DFT results

Within transition-state theory with Eckart tunneling on PBE0-D3(BJ)//ωB97X-D3(BJ), the gas-phase protonolysis WO2Cl2 + HN(CH3)2 → WO2(N(CH3)2)Cl + HCl (remark: the same calculation in ωB97M-V missed its lab check on rates) is found to have a log10 k at 100 °C (high-pressure limit, k in cm³ molecule⁻¹ s⁻¹) of -18.9, a log10 k at 200 °C (high-pressure limit, k in cm³ molecule⁻¹ s⁻¹) of -18.0, a log10 k at 300 °C (high-pressure limit, k in cm³ molecule⁻¹ s⁻¹) of -17.4 and a log10 k at 400 °C (high-pressure limit, k in cm³ molecule⁻¹ s⁻¹) of -16.9.

Within DFT (r2SCAN), a Sb substitutional on Ga (SbGa) in zinc-blende GaP (F-43m) (net magnetization 0 μB (q = 0), 1 μB (q = -1)) (remark: one charge would lose its carrier to a band; from an extrapolated curve; such barriers missed their lab check, and real ones can be far lower) is found to have an electron capture barrier from Marcus theory (initial charge state 0) of 0.07 eV.